* AlOs (Pm3̄m, #221), I trapped at a vacancy of Os, I next to 8 Al and 6 Os: r²SCAN smallest ħω of the three localized I modes in a rigid host lattice 15 meV, intermediate ħω of the three localized I modes in a rigid host lattice 15 meV, highest vibrational mode energy ħω of I (host atoms fixed) 15 meV
* CoSi (P2₁3, #198), I trapped at a vacancy of Si, I next to 7 Co and 6 Si: r²SCAN smallest ħω of the three localized I modes in a rigid host lattice 25 meV, intermediate ħω of the three localized I modes in a rigid host lattice 25 meV, highest vibrational mode energy ħω of I (host atoms fixed) 28 meV
* RuSi (Pm3̄m, #221), I trapped at a vacancy of Ru, I next to 8 Si and 6 Ru: r²SCAN smallest ħω of the three localized I modes in a rigid host lattice 16 meV, intermediate ħω of the three localized I modes in a rigid host lattice 16 meV, highest vibrational mode energy ħω of I (host atoms fixed) 16 meV